Relaxed structures from a DFT study of these cases:
- C on O's site with added H near the interface of amorphous Al2O3 on amorphous InGaZnO4
- C on O's site near the interface of amorphous Al2O3 on amorphous InGaZnO4

They can include metastable forms and reference structures, such as a clean host or a free molecule. Learned potentials proposed many of the starting structures, and made any amorphous part.

A periodic cell (Al52CGa20HIn20O157Zn20, net moment 1 μB), relaxed in HSE06:
271
Lattice="11 0 0 0 11 0 0 0 25.6374" pbc="T T T"
O 7.576 9.462 0.218
O 0.261 9.905 0.229
Ga 8.303 3.754 0.302
In 2.585 3.952 0.485
O 5.698 7.195 0.637
Zn 6.918 0.226 0.659
Zn 3.543 0.548 0.67
In 9.406 9.073 1.042
Ga 5.687 5.311 1.059
O 8.982 5.327 1.077
In 10.955 6.132 1.144
In 3.577 7.52 1.058
O 1.391 7.71 1.111
O 5.84 3.224 1.169
O 3.836 5.398 1.28
O 3.059 2.212 1.636
O 9.084 2.683 1.608
Zn 10.993 2.885 1.614
O 3.338 9.815 1.587
O 0.389 0.955 1.722
Zn 1.461 9.644 1.817
O 0.921 4.473 2.178
O 5.817 0.29 2.329
O 9.658 7.534 2.511
O 8.801 10.567 2.471
Ga 5.812 2.112 2.565
O 6.379 5.569 2.846
Zn 8.442 5.803 2.928
Ga 10.366 0.289 3.079
O 4.291 7.705 3.063
Ga 2.848 2.024 3.435
Zn 8.859 2.861 3.514
O 0.409 9.724 3.483
In 4.264 9.88 3.469
O 1.07 6.713 3.699
O 7.165 2.065 3.814
O 4.604 2.67 3.878
Ga 10.753 7.972 3.937
Zn 4.994 4.68 3.965
Ga 1.351 4.871 3.963
O 2.906 0.354 4.139
In 7.375 10.915 4.118
O 9.314 4.552 4.254
Zn 2.889 7.11 4.261
In 6.016 7.333 4.264
O 1.637 3.007 4.357
O 6.024 9.39 4.405
O 10.116 1.456 4.477
O 3.211 5.175 4.559
O 7.894 6.902 4.983
Zn 1.602 10.178 5.032
O 2.962 8.828 5.115
Ga 5.709 2.42 5.501
O 6.17 4.226 5.517
O 8.744 10.081 5.485
Zn 0.14 2.959 5.672
O 10.621 8.117 5.728
O 6.577 0.891 5.932
O 0.862 4.92 5.888
In 8.256 5.013 5.943
O 5.043 6.846 6.09
In 2.793 4.054 6.38
In 9.769 0.544 6.475
In 8.648 8.233 6.536
O 4.153 2.351 6.588
Zn 0.278 6.557 6.714
O 0.813 10.746 6.721
In 3.873 8.306 6.916
O 9.751 2.603 7.04
Zn 2.762 0.96 7.088
O 1.508 2.542 7.182
Zn 5.638 5.395 7.336
O 4.15 10.407 7.258
O 9.387 6.322 7.357
O 1.723 7.72 7.61
In 6.387 10.828 7.652
O 7.447 4.424 7.763
O 7.069 8.822 7.776
Ga 0.827 9.341 7.936
O 3.993 4.518 8.01
O 8.45 0.433 8.141
In 8.097 2.563 8.514
Ga 4.42 2.737 8.574
O 6.09 1.913 8.668
O 10.142 9.088 8.669
In 0.24 3.023 8.799
Zn 8.547 5.519 8.996
O 4.208 8.35 9.007
O 3.351 1.176 9.096
Ga 3.899 10.244 9.147
O 5.932 6.133 9.201
O 1.993 9.793 9.359
O 10.991 1.108 9.569
O 9.438 3.802 9.643
Zn 2.242 7.599 9.559
In 6.314 8.149 9.615
O 5.719 10.387 9.729
O 1.627 3.938 10.009
In 9.396 10.923 9.973
Zn 1.708 0.551 10.152
O 8.323 7.06 10.216
Ga 9.971 7.923 10.153
Ga 4.703 5.339 10.302
O 4.482 3.483 10.378
O 0.469 6.94 10.392
Zn 6.163 1.204 10.545
O 8.113 1.485 10.586
O 3.242 6.482 10.739
Ga 2.838 3.108 11.207
O 9.751 9.381 11.322
In 1.075 5.335 11.602
O 2.2 1.474 11.728
In 9.2 2.819 11.743
O 5.482 6.005 11.927
Ga 4.238 7.612 11.912
O 5.904 8.553 11.927
O 3.361 9.374 11.915
Zn 7.543 6.251 11.966
O 5.312 1.182 12.231
O 10.942 3.664 12.294
O 8.102 4.488 12.411
O 2.745 4.363 12.513
Zn 5 10.337 12.476
O 10.145 1.084 12.818
Ga 0.966 1.289 13.074
Ga 9.783 8.941 13.12
O 8.299 7.747 13.19
Zn 4.137 5.331 13.37
Ga 2.247 9.119 13.365
O 3.398 7.269 13.52
O 0.542 8.269 13.456
Ga 5.958 2.067 13.676
O 0.488 5.638 13.654
O 7.806 2.195 13.815
Ga 6.692 8.416 13.758
O 1.538 10.767 13.941
C 5.578 3.955 14.047
Al 0.095 3.99 14.086
Al 7.857 4.043 14.089
O 6.265 10.158 14.096
H 4.543 3.609 14.263
O 1.06 2.54 14.364
O 9.486 9.932 14.612
Al 0.588 6.974 14.702
In 9.332 1.067 14.817
O 9.493 3.75 14.871
O 7.568 5.543 15.049
O 3.077 9.194 15.098
O 5.76 7.538 15.184
O 5.34 1.42 15.384
Al 3.634 7.495 15.387
O 4.073 5.738 15.529
Al 5.829 5.535 15.619
O 1.942 6.776 15.749
O 10.168 7.25 15.678
Al 1.947 10.436 15.685
Al 6.215 10.912 15.688
O 3.083 3.398 15.912
Al 1.43 2.525 16.121
O 0.687 4.268 16.123
Al 9.803 8.987 16.094
O 7.849 0.315 16.241
Al 2.459 5.056 16.155
Al 8.599 6.507 16.157
O 2.264 0.995 16.338
Al 4.6 2.703 16.447
O 8.152 8.276 16.384
O 0.456 9.673 16.392
O 10.563 1.864 16.496
Al 9.85 3.565 16.697
O 5.776 4.035 16.733
O 5.526 9.72 16.779
Al 6.461 8.149 16.909
O 8.974 5.125 17.232
O 8.099 2.813 17.263
O 6.73 6.328 17.321
O 3.958 7.685 17.326
Al 7.288 4.343 17.599
O 2.728 10.149 17.7
Al 7.904 1.158 17.792
O 2.502 5.226 17.916
Al 4.205 9.323 17.87
O 4.302 1.897 17.963
O 1.552 2.572 18.096
Al 0.98 9.574 18.098
Al 2.634 1.041 18.176
Al 2.737 6.888 18.368
O 10.341 3.505 18.527
O 1.367 7.944 18.59
O 10.184 9.089 18.569
O 6.491 0.513 18.654
Al 10.897 1.782 18.652
Al 1.146 4.3 18.673
O 6.673 8.444 18.704
O 0.873 0.196 18.848
O 9.329 0.813 18.771
O 0.115 5.742 18.943
Al 7.193 6.753 19.136
Al 9.451 5.039 19.215
O 7.454 4.73 19.328
O 8.931 6.829 19.323
Al 10.683 7.433 19.292
Al 5.124 1.484 19.497
O 4.545 9.35 19.65
Al 9.485 10.301 19.66
Al 6.379 9.939 19.789
O 3.338 0.866 19.916
O 3.468 6.74 19.971
O 1.881 4.236 20.37
O 5.949 6.369 20.356
O 0.454 1.908 20.462
O 5.986 2.788 20.468
O 7.994 10.13 20.492
Al 0.97 0.195 20.733
Al 4.855 7.753 20.746
Al 6.156 4.609 20.789
O 5.583 0.337 20.894
O 9.752 4.705 20.95
O 2.05 9.748 20.862
O 0.085 7.48 21.021
Al 3.745 10.442 20.967
Al 2.952 5.469 21.072
O 10.433 10.379 21.096
Al 1.299 2.991 21.489
O 6.204 8.767 21.459
O 4.376 4.561 21.649
Al 6.602 1.652 21.822
Al 0.048 5.775 21.802
Al 1.65 8.167 21.776
O 3.618 8.263 22.004
Al 7.593 9.608 22.13
O 1.819 6.286 22.151
O 8.261 2.339 22.254
O 7.181 4.844 22.309
Al 8.867 4.193 22.397
O 0.994 0.462 22.546
O 2.686 2.449 22.518
O 0.431 3.975 22.635
O 3.863 10.931 22.765
Al 4.146 3.351 22.917
Al 10.601 10.236 22.878
O 7.002 0.098 23.006
O 9.056 9.071 22.991
O 5.605 2.371 23.132
O 9.787 5.93 23.092
Al 2.463 0.846 23.313
O 0.759 8.854 23.278
O 5.035 6.463 23.597
Al 4.151 7.929 23.628
Al 6.576 5.76 23.706
Al 5.356 10.845 23.726
Al 9.284 7.456 23.756
Al 8.696 1.718 23.87
O 9.986 0.525 24.183
O 9.309 3.538 24.203
O 7.585 7.16 24.184
O 5.369 9.139 24.239
Al 0.096 3.926 24.325
O 4.067 3.473 24.681
O 2.834 8.058 24.76
O 2.137 0.526 24.969
Al 5.715 2.64 25.023
Al 1.042 8.393 25.007
O 6.693 4.616 25.101
O 5.195 0.808 25.224
O 7.5 1.955 25.179
O 1.002 5.122 25.217
O 10.268 7.657 25.222
Al 6.558 8.218 25.179
O 0.57 2.563 25.328
Al 0.429 0.737 25.492

A periodic cell (Al52CGa20HIn20O157Zn20, charge -1), relaxed in HSE06:
271
Lattice="11 0 0 0 11 0 0 0 25.6374" pbc="T T T"
O 7.594 9.465 0.241
Ga 8.311 3.738 0.305
O 0.271 9.912 0.253
In 2.599 3.956 0.492
Zn 6.885 0.215 0.646
Zn 3.576 0.538 0.681
O 5.722 7.197 0.65
Ga 5.706 5.312 1.066
O 9.002 5.315 1.058
In 10.969 6.131 1.128
In 3.597 7.524 1.071
O 1.405 7.705 1.112
In 9.421 9.077 1.082
O 5.867 3.224 1.181
O 3.854 5.4 1.296
O 3.079 2.215 1.627
O 9.081 2.675 1.623
Zn 10.991 2.885 1.631
O 3.354 9.793 1.579
O 0.396 0.958 1.748
Zn 1.483 9.636 1.829
O 0.925 4.476 2.173
O 5.741 0.296 2.259
O 9.69 7.506 2.522
Ga 5.822 2.09 2.567
O 8.839 10.528 2.564
O 6.41 5.568 2.851
Zn 8.467 5.766 2.911
Ga 10.407 0.284 3.131
O 4.345 7.709 3.068
Ga 2.873 2.016 3.423
In 4.327 9.887 3.447
Zn 8.865 2.813 3.538
O 0.442 9.704 3.492
O 1.141 6.71 3.704
O 7.168 2.003 3.826
O 4.625 2.661 3.885
Ga 10.8 7.94 3.942
Zn 5.013 4.681 3.962
Ga 1.368 4.861 3.957
O 2.945 0.344 4.117
O 9.304 4.528 4.237
O 1.643 2.983 4.327
Zn 2.966 7.096 4.301
In 6.087 7.356 4.26
In 7.493 10.918 4.266
O 6.107 9.416 4.364
O 10.104 1.436 4.523
O 3.224 5.142 4.563
O 7.927 6.913 5.049
Zn 1.656 10.158 5.011
O 3.029 8.833 5.12
Ga 5.716 2.399 5.515
O 6.18 4.207 5.509
Zn 0.134 2.866 5.636
O 10.666 8.076 5.725
O 8.813 10.112 5.674
O 0.843 4.871 5.86
O 6.613 0.905 6.015
In 8.3 5.003 5.95
O 5.017 6.83 6.011
In 2.769 4.025 6.37
O 4.142 2.346 6.587
Zn 0.309 6.51 6.714
In 8.728 8.225 6.654
O 0.894 10.711 6.713
In 9.843 0.495 6.773
In 3.924 8.293 6.936
Zn 2.758 0.906 7.083
O 9.739 2.591 7.07
O 1.498 2.511 7.158
Zn 5.647 5.365 7.222
O 4.182 10.384 7.297
O 9.428 6.247 7.365
O 1.789 7.642 7.576
O 7.449 4.384 7.743
In 6.427 10.816 7.738
O 7.035 8.796 7.776
Ga 0.846 9.242 7.853
O 3.982 4.525 8.012
O 8.444 0.416 8.371
O 10.14 8.9 8.452
In 8.05 2.55 8.555
Ga 4.382 2.7 8.556
O 6.04 1.895 8.68
In 0.189 3.038 8.752
Zn 8.509 5.507 8.986
O 5.901 6.148 9.03
O 4.203 8.32 9.034
O 3.316 1.144 9.076
Ga 3.886 10.202 9.188
O 10.953 1.028 9.316
O 1.956 9.736 9.318
Zn 2.174 7.617 9.579
In 6.3 8.124 9.625
O 9.413 3.822 9.662
O 5.69 10.377 9.792
Zn 1.64 0.522 10.036
O 1.542 3.969 9.961
Ga 4.573 5.359 10.016
Ga 9.925 7.948 10.05
O 8.275 7.073 10.172
O 4.401 3.486 10.334
In 9.418 0.21 10.413
O 0.405 6.952 10.392
Zn 6.053 1.242 10.575
O 7.963 1.688 10.649
O 3.148 6.425 10.69
Ga 2.735 3.099 11.124
O 9.723 9.359 11.26
O 2.122 1.453 11.615
In 1.041 5.362 11.623
O 5.452 6.006 11.662
In 9.11 2.998 11.766
O 3.364 9.34 11.827
Zn 7.497 6.334 11.943
Ga 4.211 7.517 11.906
O 5.889 8.494 11.984
O 5.247 1.156 12.272
O 10.931 3.643 12.32
O 10.131 0.983 12.384
O 2.68 4.308 12.479
O 8.097 4.632 12.497
Zn 4.994 10.29 12.456
Ga 0.894 1.222 12.948
Zn 4.442 4.812 12.91
Ga 9.785 8.94 13.076
O 8.292 7.792 13.19
Ga 2.279 9.048 13.322
O 0.511 8.261 13.448
O 3.309 7.324 13.484
Ga 5.938 2.095 13.672
O 7.851 2.174 13.698
O 0.402 5.631 13.653
Ga 6.68 8.425 13.802
O 1.522 10.728 13.841
Al 0.047 3.973 14.126
C 5.692 3.962 14.079
Al 7.767 4.085 14.145
O 6.267 10.171 14.112
O 0.791 2.348 14.363
O 9.514 10.034 14.533
H 4.846 3.702 14.717
Al 0.549 6.969 14.7
In 9.306 1.15 14.834
O 9.421 3.704 14.906
O 7.574 5.596 15.129
O 3.047 9.194 15.108
O 5.738 7.539 15.197
Al 3.617 7.462 15.336
O 5.365 1.439 15.41
Al 5.783 5.456 15.512
O 4.058 5.734 15.546
Al 1.888 10.433 15.594
O 1.913 6.765 15.732
O 10.135 7.296 15.682
Al 6.216 10.926 15.7
O 3.058 3.352 15.872
O 0.681 4.234 15.998
Al 9.771 9.044 16.013
Al 1.396 2.494 16.095
Al 2.475 5.04 16.098
Al 8.567 6.565 16.237
O 7.855 0.357 16.251
O 2.21 0.96 16.316
O 8.125 8.367 16.355
O 0.417 9.705 16.379
Al 4.612 2.733 16.462
O 10.518 1.871 16.568
Al 9.802 3.575 16.729
O 5.519 9.742 16.797
O 5.726 4.107 16.859
Al 6.439 8.16 16.922
O 8.069 2.87 17.293
O 9.014 5.161 17.272
O 3.962 7.692 17.327
O 6.841 6.396 17.4
Al 7.271 4.43 17.629
Al 7.895 1.203 17.806
O 2.716 10.167 17.752
O 2.463 5.215 17.874
Al 4.184 9.332 17.864
O 4.276 1.893 17.956
O 1.546 2.576 18.072
Al 0.967 9.588 18.085
Al 2.616 1.035 18.16
Al 2.731 6.878 18.331
O 10.359 3.532 18.538
Al 10.887 1.794 18.639
O 1.367 7.949 18.566
O 10.204 9.114 18.624
O 6.484 0.551 18.664
Al 1.161 4.295 18.703
O 6.689 8.495 18.725
O 9.307 0.849 18.8
O 0.852 0.209 18.852
O 0.148 5.75 19.023
Al 9.464 5.063 19.237
Al 7.229 6.819 19.178
Al 10.709 7.46 19.317
O 7.484 4.758 19.371
O 8.964 6.86 19.367
Al 5.106 1.515 19.494
O 4.544 9.372 19.657
Al 9.488 10.332 19.678
Al 6.377 9.979 19.789
O 3.318 0.897 19.927
O 3.473 6.741 19.944
O 1.932 4.216 20.372
O 5.966 6.405 20.373
O 0.464 1.929 20.461
O 5.98 2.815 20.467
O 7.991 10.16 20.505
Al 0.974 0.215 20.733
Al 4.851 7.778 20.732
Al 6.178 4.639 20.789
O 5.574 0.368 20.898
O 2.054 9.763 20.879
O 9.761 4.711 20.971
Al 3.741 10.473 20.956
Al 2.968 5.483 21.063
O 0.096 7.513 21.05
O 10.43 10.417 21.119
Al 1.325 2.99 21.498
O 6.196 8.796 21.478
O 4.394 4.593 21.662
Al 6.603 1.677 21.814
Al 0.055 5.79 21.803
Al 1.663 8.179 21.789
O 3.618 8.239 22.011
O 1.825 6.285 22.142
Al 7.6 9.621 22.133
O 8.266 2.346 22.253
O 7.196 4.858 22.321
Al 8.874 4.192 22.406
O 2.711 2.458 22.536
O 1.008 0.487 22.553
O 0.453 3.975 22.64
O 3.865 10.926 22.764
Al 4.162 3.377 22.923
Al 10.614 10.254 22.888
O 7.013 0.114 23.009
O 9.063 9.081 22.997
O 5.622 2.401 23.132
O 9.809 5.941 23.109
Al 2.478 0.853 23.326
O 0.774 8.874 23.295
O 5.051 6.467 23.635
Al 4.165 7.93 23.635
Al 6.593 5.766 23.719
Al 5.364 10.843 23.71
Al 9.3 7.469 23.764
Al 8.697 1.711 23.865
O 9.995 0.529 24.195
O 9.32 3.533 24.202
O 7.602 7.166 24.195
O 5.385 9.144 24.25
Al 0.108 3.921 24.325
O 4.084 3.493 24.69
O 2.848 8.062 24.767
O 2.15 0.529 24.983
Al 5.727 2.651 25.023
Al 1.057 8.405 25.02
O 6.706 4.615 25.107
O 5.196 0.82 25.194
O 7.509 1.956 25.179
O 1.022 5.119 25.211
O 10.278 7.672 25.235
Al 6.575 8.222 25.19
O 0.572 2.564 25.344
Al 0.442 0.741 25.513

A periodic cell (Al52Ga20In20O158Zn20), relaxed in r2SCAN:
270
Lattice="11 0 0 0 11 0 0 0 25.6374" pbc="T T T"
Ga 8.266 3.721 0.313
O 7.596 9.465 0.252
O 0.278 9.915 0.262
In 2.554 3.911 0.486
Zn 6.899 0.227 0.63
Zn 3.59 0.486 0.664
O 5.71 7.158 0.661
Ga 5.678 5.253 1.048
O 8.965 5.306 1.044
In 10.941 6.129 1.087
In 3.546 7.473 1.102
O 1.378 7.703 1.119
In 9.427 9.068 1.119
O 5.877 3.171 1.172
O 3.831 5.349 1.307
O 3.345 9.747 1.53
O 3.109 2.168 1.59
O 9.017 2.632 1.608
Zn 10.921 2.864 1.696
O 0.381 0.952 1.764
Zn 1.486 9.624 1.86
O 0.881 4.471 2.137
O 5.687 0.227 2.203
O 9.752 7.461 2.525
Ga 5.755 2.02 2.551
O 8.83 10.435 2.665
O 6.421 5.452 2.814
Zn 8.544 5.716 2.93
O 4.344 7.709 3.068
Ga 10.414 0.244 3.162
Ga 2.83 1.954 3.373
In 4.348 9.874 3.393
Zn 8.738 2.776 3.513
O 0.5 9.7 3.545
O 1.271 6.739 3.745
O 7.066 1.909 3.87
O 4.577 2.624 3.878
Ga 1.365 4.868 3.893
Ga 10.88 7.917 3.942
Zn 5.008 4.633 3.96
In 6.202 7.296 3.984
O 2.942 0.294 4.085
O 1.621 2.949 4.26
O 9.232 4.45 4.27
O 9.982 1.467 4.417
O 3.22 5.103 4.541
Zn 3.081 7.079 4.519
In 7.581 10.896 4.458
O 6.068 9.373 4.573
O 8.007 6.918 4.919
Zn 1.733 10.115 5.099
O 3.197 8.86 5.233
Ga 5.695 2.288 5.468
Zn 10.943 2.776 5.51
O 6.203 4.091 5.525
O 0.701 4.737 5.736
O 10.713 8.037 5.731
O 5.161 6.734 5.789
O 8.921 10.173 5.862
In 8.201 5.017 5.973
O 6.527 0.815 6.125
In 2.634 3.865 6.196
In 4.883 8.671 6.494
O 4.102 2.335 6.583
Zn 0.226 6.352 6.615
In 8.733 8.22 6.579
O 1.017 10.53 6.855
O 1.348 2.356 6.989
Zn 5.535 5.284 7.034
O 9.597 2.486 7.104
Zn 2.67 0.843 7.226
In 9.956 0.302 7.266
O 9.371 6.252 7.306
O 4.164 10.461 7.523
O 1.621 7.221 7.642
O 6.827 8.806 7.607
O 3.822 4.698 7.861
Ga 0.956 8.909 7.851
O 7.234 4.707 7.954
In 6.322 10.943 8.007
Ga 4.312 2.859 8.423
O 10.152 8.97 8.411
In 7.942 2.706 8.487
O 8.288 0.411 8.639
In 0.178 3.007 8.614
O 4.371 7.854 8.591
O 5.946 1.965 8.706
Zn 2.975 6.399 8.698
Zn 8.867 5.646 9.076
O 3.018 1.643 9.152
Ga 3.769 9.577 9.153
O 10.83 1.002 9.341
O 1.961 9.592 9.327
O 9.449 3.851 9.559
In 6.267 8.016 9.576
O 1.555 4.025 9.784
Zn 1.551 0.336 9.947
O 5.423 10.046 9.937
Ga 9.873 8.105 10.036
O 8.131 7.254 10.082
O 4.511 3.43 10.283
O 10.698 6.547 10.356
In 9.216 0.362 10.59
Zn 5.888 1.97 10.692
Ga 2.648 2.822 10.738
O 3.024 6.464 10.704
O 7.827 1.978 10.763
Ga 4.278 5.047 11.076
O 5.61 6.298 11.152
O 9.819 9.486 11.306
In 1.077 5.439 11.397
O 1.897 1.353 11.541
In 9.189 3.267 11.609
O 3.291 9.316 11.811
Zn 7.56 6.533 11.906
Ga 4.169 7.603 11.919
Zn 5.07 10.355 12.014
O 2.872 4.236 12.1
O 5.109 1.222 12.243
O 5.797 8.554 12.212
O 0.01 3.787 12.256
O 8.255 4.868 12.449
O 9.963 1.222 12.647
Ga 0.823 1.333 12.997
Ga 9.788 8.972 13.091
O 8.265 7.897 13.21
Ga 2.169 9.284 13.242
O 5.1 3.834 13.417
O 0.56 8.274 13.369
O 3.482 7.022 13.501
Ga 5.815 2.053 13.683
O 0.936 5.603 13.677
Zn 3.415 4.972 13.802
O 7.588 2.495 13.889
Ga 6.669 8.608 13.859
O 1.441 10.848 13.915
Al 0.146 4.072 14.045
O 6.066 4.765 13.982
Al 7.904 4.308 14.076
O 6.404 10.384 14.14
O 1.058 2.584 14.28
O 9.539 10.07 14.541
Al 0.688 7.022 14.646
In 9.179 1.218 14.75
O 9.529 3.868 14.806
O 3.046 9.207 14.948
O 7.662 5.728 15.143
Al 3.667 7.529 15.34
O 5.745 7.646 15.26
O 5.289 1.558 15.402
O 4.075 5.743 15.569
Al 5.868 5.711 15.636
O 10.225 7.34 15.566
Al 6.204 0.048 15.733
Al 1.972 10.48 15.653
O 3.048 3.508 15.796
O 1.964 6.864 15.804
Al 9.845 9.098 16
Al 1.388 2.559 16.065
O 0.675 4.328 16.11
Al 2.396 5.138 16.238
Al 8.711 6.63 16.206
O 7.852 0.442 16.253
O 2.283 1.065 16.279
O 10.545 1.944 16.404
Al 4.577 2.862 16.434
O 8.223 8.384 16.406
O 0.48 9.732 16.373
Al 9.865 3.647 16.683
O 5.814 4.138 16.656
O 5.532 9.814 16.793
Al 6.516 8.257 16.941
O 8.125 2.922 17.248
O 9.031 5.223 17.253
O 3.964 7.739 17.318
O 6.736 6.427 17.37
Al 7.303 4.459 17.577
O 2.741 10.204 17.618
Al 7.927 1.273 17.809
O 4.29 2.042 17.942
Al 4.209 9.373 17.871
O 2.517 5.264 17.969
Al 2.642 1.111 18.135
O 1.551 2.63 18.052
Al 0.987 9.627 18.087
Al 2.761 6.948 18.387
O 10.357 3.555 18.525
O 6.495 0.61 18.629
O 1.393 8.006 18.594
O 10.22 9.155 18.602
Al 10.917 1.839 18.683
Al 1.146 4.341 18.723
O 6.723 8.545 18.72
O 0.909 0.257 18.826
O 9.351 0.881 18.771
O 0.132 5.803 18.945
Al 9.462 5.102 19.226
Al 7.212 6.837 19.167
O 7.476 4.798 19.32
O 8.951 6.903 19.348
Al 10.71 7.498 19.32
Al 5.13 1.575 19.471
O 4.546 9.395 19.646
Al 9.486 10.359 19.669
Al 6.381 10.017 19.799
O 3.357 0.921 19.86
O 3.477 6.784 19.988
O 6.015 2.845 20.445
O 1.886 4.261 20.394
O 5.964 6.432 20.369
O 0.472 1.951 20.456
O 7.995 10.221 20.503
Al 0.985 0.231 20.733
Al 6.176 4.66 20.788
Al 4.855 7.8 20.776
O 5.577 0.401 20.867
O 9.776 4.745 20.947
O 2.076 9.794 20.853
Al 3.76 10.52 20.945
O 0.117 7.524 21.044
Al 2.963 5.504 21.087
O 10.445 10.425 21.1
Al 1.308 3.012 21.521
O 6.207 8.828 21.458
O 4.394 4.594 21.629
Al 6.615 1.693 21.815
Al 0.061 5.813 21.833
Al 1.681 8.209 21.805
O 3.621 8.275 22.035
Al 7.611 9.642 22.133
O 8.288 2.35 22.236
O 1.831 6.303 22.177
O 7.208 4.872 22.298
Al 8.894 4.21 22.4
O 1.017 0.518 22.535
O 2.711 2.48 22.517
O 0.409 3.976 22.652
O 3.874 10.954 22.745
Al 4.162 3.401 22.921
Al 10.62 10.275 22.89
O 6.994 0.117 22.994
O 9.07 9.091 22.982
O 5.63 2.438 23.109
O 9.783 5.957 23.098
Al 2.485 0.876 23.329
O 0.79 8.909 23.291
O 5.032 6.435 23.582
Al 6.587 5.759 23.711
Al 4.151 7.903 23.659
Al 5.358 10.813 23.713
Al 9.273 7.48 23.768
Al 8.715 1.726 23.863
O 10.01 0.538 24.187
O 9.306 3.539 24.206
O 7.579 7.168 24.197
O 5.377 9.118 24.257
Al 0.09 3.916 24.35
O 4.068 3.485 24.684
O 2.827 8.026 24.769
O 2.147 0.533 24.976
Al 5.715 2.636 25.006
Al 1.052 8.414 25.025
O 6.675 4.584 25.079
O 5.187 0.814 25.166
O 7.498 1.93 25.152
O 1.017 5.142 25.173
O 10.268 7.683 25.219
Al 6.567 8.215 25.226
O 0.571 2.573 25.379
Al 0.45 0.741 25.541
